Computed values

Within r²SCAN-D4/SMD//B3LYP-D4, the oxidation of the silicon model compound Si(SiH3)3–H at the Si–H bond with AcOOH in water (extra explicit H2O: 3, etchant: 1 mol/L, mechanism: one-step oxidation) (remark: this method missed its lab check; the change with temperature is unreliable; B3LYP-D4 and ωB97M-V disagree, so the saddle may be misplaced) is found to have a log₁₀(k_TST/s⁻¹) per bond (80 °C, [etchant] = 1 M) of 0.1.

the cleavage of the Si–H bond in Si(SiH3)F2-H (Si cluster model) by aqueous OH⁻ (3 added explicit waters, c(etchant) = 1 mol/L, along the associative path) was studied in r²SCAN-D4/SMD//B3LYP-D4 (remark: this method missed its lab check; the change with temperature is unreliable), where its log₁₀(k_TST/s⁻¹) per bond (80 °C, [etchant] = 1 M) equals 5.4.

neutral Si–N hydrolysis of SiH(OH)2-NHSiH3 (Si3N4 cluster model) in water (neat H₂O, direct path not via an adduct, 3 added explicit H₂O) was studied in r²SCAN-D4/SMD//B3LYP-D4 (remark: this method missed its lab check; the change with temperature is unreliable; ωB97M-V's Si-N barriers are far below those from measured etch rates), where its log10 of the per-bond transition state theory rate in s⁻¹ at 80 °C in pure H2O equals 1.2 and its log10 of the per-bond transition state theory rate in s⁻¹ at 160 °C in pure H2O equals 2.0.

Within LC-ωPBE-D3(BJ)/SMD//B3LYP-D4, the aqueous cleavage of the Si-O bond of Si(CH3)-O at a corner of the cage Si4O6, whose other corners bear H (a cluster model of a low-k organosilicate) by water (neat H₂O, direct path not via an adduct, 3 added explicit H₂O) (remark: this method missed its lab check; the change with temperature is unreliable) is found to have a log10 of the per-bond transition state theory rate in s⁻¹ at 80 °C in pure H2O of -0.6 and a log10 of the per-bond transition state theory rate in s⁻¹ at 160 °C in pure H2O of 0.2.

Ge–Si bond cleavage in GeH2(SiH3)-SiH3 (SiGe cluster model) by HF with HCl in aqueous solution (adduct-free direct pathway, 1 M etchant as a preformed complex, 3 added explicit waters) was studied in PBE0-D3(BJ)/SMD//B3LYP-D4 (remark: this method missed its lab check; the change with temperature is unreliable; ωB97M-V's barriers for Ge and SiGe are far above those from measured etch rates), where its log10 of the Eyring rate constant per bond (s⁻¹) at 80 °C and 1 M preassociated etchant equals -13.5.

Within LC-ωPBE-D3(BJ)/SMD//B3LYP-D4, aqueous-phase HF attack on a GeH(GeH3)2–H cluster representing germanium with cleavage of the Ge–H bond (adduct-free direct pathway, 1 M etchant, 4 added explicit waters) (remark: this method missed its lab check; the change with temperature is unreliable; ωB97M-V's barriers for Ge and SiGe are far above those from measured etch rates) is found to have a log₁₀(k_TST/s⁻¹) per bond (80 °C, [etchant] = 1 M) of -10.2.

Within LC-ωPBE-D3(BJ)/SMD//B3LYP-D4, the aqueous cleavage of the Ga-As bond of GaCl2(H2O)-AsH2 (a cluster model of GaAs) by acid hydrolysis with H3O⁺ (3 further explicit waters, etchant at 1 mol/L, hydrolysis) (remark: this method missed its lab check; the change with temperature is unreliable; the metal has fewer neighbors than in many solids, so may react far more easily than its film; the metal may hold too few waters; ωB97M-V's barriers on metals are below measured ones) is found to have a log₁₀(k_TST/s⁻¹) per bond (80 °C, [etchant] = 1 M) of 3.6 and a log₁₀(k_TST/s⁻¹) per bond (160 °C, [etchant] = 1 M) of 3.4.

Within ωB97M-V/C-PCM//B3LYP-D4, the reaction of HF2⁻ with the SiGe oxide model cluster Ge(OH)2F-OSiH3 in water that breaks the Ge–O bond (3 added explicit waters, c(etchant) = 1 mol/L, along the associative path) (remark: this method missed its lab check; the change with temperature is unreliable) is found to have a log₁₀(k_TST/s⁻¹) per bond (80 °C, [etchant] = 1 M) of 7.5.

Within PBE0-D3(BJ)/SMD//B3LYP-D4, the aqueous cleavage of the Si-O bond of Si(OH)3-OH by HO2⁻ (keeping its O-O bond) (3 further explicit waters, etchant at 1 mol/L, associative path) (remark: this method missed its lab check; the change with temperature is unreliable) is found to have a log₁₀(k_TST/s⁻¹) per bond (80 °C, [etchant] = 1 M) of 3.5.

OH⁻ attack on an InCl2(H2O)-AsH2 cluster representing InAs with In–As bond rupture in aqueous medium (with 3 extra water molecules treated explicitly, 1 mol L⁻¹ etchant, via hydrolysis) was studied in LC-ωPBE-D3(BJ)/SMD//B3LYP-D4 (remark: this method missed its lab check; the change with temperature is unreliable; the metal has fewer neighbors than in many solids, so may react far more easily than its film; the metal may hold too few waters; ωB97M-V's barriers on metals are below measured ones), where its log₁₀(k_TST/s⁻¹) per bond (80 °C, [etchant] = 1 M) equals -2.5.

the aqueous cleavage of the Si-N bond of Si(NHSiH3)3-NH2 (a cluster model of silicon nitride) by HO2⁻ (keeping its O-O bond) (3 added explicit waters, c(etchant) = 1 mol/L, along the associative path) was studied in PBE0-D3(BJ)/SMD//B3LYP-D4 (remark: this method missed its lab check; the change with temperature is unreliable; ωB97M-V's Si-N barriers are far below those from measured etch rates), where its log₁₀(k_TST/s⁻¹) per bond (80 °C, [etchant] = 1 M) equals 2.8.

Within LC-ωPBE-D3(BJ)/SMD//B3LYP-D4, the aqueous cleavage of the Si-O bond of Si(OH)2-O in the ring Si(OH)2O(Si(OH)2O) (a cluster model of strained SiO2) by F⁻ (3 added explicit waters, c(etchant) = 1 mol/L, along the associative path) (remark: this method missed its lab check; the change with temperature is unreliable) is found to have a log₁₀(k_TST/s⁻¹) per bond (80 °C, [etchant] = 1 M) of 7.0.

the aqueous cleavage of the Si-O bond of SiF3-OSi(OH)3 (a cluster model of SiO2) by water (helped by NH4⁺) (3 added explicit waters, c(etchant) = 1 mol/L, along the associative path) was studied in LC-ωPBE-D3(BJ)/SMD//B3LYP-D4 (remark: this method missed its lab check; the change with temperature is unreliable), where its log₁₀(k_TST/s⁻¹) per bond (80 °C, [etchant] = 1 M) equals 4.6.

the aqueous cleavage of the Si-O bond of Si(CH(CH3)2)(OH)2-OSiH3 (a cluster model of a low-k film or a silane's monolayer) by water (helped by H3PO4) (3 further explicit waters, etchant at 1 mol/L, associative path) was studied in ωB97M-V/C-PCM//B3LYP-D4 (remark: this method missed its lab check; the change with temperature is unreliable), where its log₁₀(k_TST/s⁻¹) per bond (80 °C, [etchant] = 1 M) equals -5.5 and its log₁₀(k_TST/s⁻¹) per bond (160 °C, [etchant] = 1 M) equals -4.2.

the aqueous oxidation of the Si-C bond of Si(OSiH3)3-CH3 (a cluster model of a low-k organosilicate) by HO2⁻ (extra explicit H2O: 3, etchant: 1 mol/L, reaction type: multistep oxidation) was studied in r²SCAN-D4/SMD//B3LYP-D4 (remark: this method missed its lab check; the change with temperature is unreliable), where its log₁₀(k_TST/s⁻¹) per bond (80 °C, [etchant] = 1 M) equals 2.5.

Within PBE0-D3(BJ)/SMD//B3LYP-D4, OH⁻ attack on a SiF3-OSi(OH)F2 cluster representing SiO2 with Si–O bond rupture in aqueous medium (3 added explicit waters, c(etchant) = 1 mol/L, along the associative path) (remark: this method missed its lab check; the change with temperature is unreliable) is found to have a log₁₀(k_TST/s⁻¹) per bond (80 °C, [etchant] = 1 M) of 3.3.